DFT results

Q: What does DD-PBE0 on HSE06 geometries give for the Zr–Ca complex (Zr_{Al}–Ca_{Al}) in w-aluminum nitride (charge -1, spin 1/2, about Cs symmetry, nucleus: Ca with 4 N at 2.19 to 2.26 Å, part of the defect, 3.23 Å from the atom with the most spin)?
A: The eQV_zz/h for ⁴³Ca is -1.30 MHz and the atomic spin population (Voronoi partitioning) is 0.030 electrons.